Calculated properties

- InAlGa2As2Sb2 [C2/m, monoclinic]: r2SCAN mixing enthalpy with respect to P2/m GaAlAsSb and P2/m GaInAsSb -3.254 meV/atom